Calculated properties

tetragonal Sm₂O₂Te(103) on top of B3 aluminum antimonide (110) by r2SCAN+rVV10 -> work of separation 0.908 J/m², shortest distance across 1.82 Å, interface dipole -1.63 eV
B32 LiGa(110) on top of body-centered cubic lithium(110), coincidence cell 2 by r2SCAN+rVV10 -> work of separation 1.37 J/m², shortest distance across 2.67 Å, contact potential 0.813 eV